First-principles data

GaAlO₃ (space group R3̄) by PBE => formation enthalpy -2.41 eV per atom
In₃PSb₂ (space group Imm2), (010) facet, 6.7 Å film by PBEsol => electron affinity 4.56 eV
GePb₂SiC₃Sn (space group P1) by PBEsol => ρ_calc 7.790 g/cm3, average nearest-neighbour interatomic distance 2.097 Å, lattice parameter a 5.263 Å, b 5.278 Å, cell parameter along the c axis 6.239 Å, mean interatomic distance between silicon and its 3 nearest neighbouring atoms 1.911 Å
rutile VO2 (space group P42/mnm), (100) surface, 4.5 Å film by LDA => DOS within ~0.2 eV of EF 0.402 states/eV per atom, spin polarization near the Fermi level 95.58 %, largest atomic spin magnetic moment 1.130 μ_B